Computed values

Within HSE06, Ta6W5Nb in Immm (-0.5% biaxial strain in the (001) plane) is found to have a computed band gap of 0.0 eV.
Within WC, NaHgTe in C2/m is found to have a computed band gap of 0.8 eV.
Within r2SCAN, Ti12CO3N2 in Cmm2 (at 10 GPa) is found to have a computed band gap of 0.0 eV.
Within r2SCAN0, SrMg2Sb2O8 in R-3 (+2.25% biaxial strain in the (0001) plane) is found to have a computed band gap of 4.6 eV.
C18Cl12 in C2/c was studied in r2SCAN+D3(BJ), where its computed band gap equals 2.1 eV.
Ga6AlPSb6 in Imm2 (-3% biaxial strain in the (001) plane, other dimensions held) was studied in HSE06, where its computed band gap equals 0.9 eV.
OsGa2 in Fddd was studied in HSE06, where its computed band gap equals 1.3 eV.
Within HSE06, In3B4N6As in R3m is found to have a computed band gap of 0.0 eV.
BaGa4O7 in Pmn21 (+1% biaxial strain in the (001) plane) was studied in r2SCAN, where its computed band gap equals 3.4 eV.
spinel Ni2GeO4 (at 7.5 GPa) was studied in HSE06, where its computed band gap equals 4.1 eV.
Within HSE06, Hf3SnO2 in C2/m is found to have a computed band gap of 0.0 eV.
RbAuF6 in R-3 (+1% biaxial strain in the (0001) plane) was studied in MGGAC, where its computed band gap equals 3.2 eV.
Within r2SCAN0, Ga6P2AsSb3 in P3m1 (remark: doubtful) is found to have a computed band gap of 0.6 eV.
Within DD-r2SCANH, C6H4BCl3N2Se in C2/m is found to have a computed band gap of 3.6 eV.
In experiments on unstrained SrSnO3 (perovskite, Pnma), the optical gap is 4.06 eV. SrSnO3 in Imma (+3.6% uniaxial strain along [010]) was studied in DD-PBE0, where its computed band gap equals 3.7 eV.
ordered MgHf0.5Zr0.5N2 in P2/m (+1% biaxial strain in the (001) plane) was studied in r2SCAN, where its computed band gap equals 1.5 eV.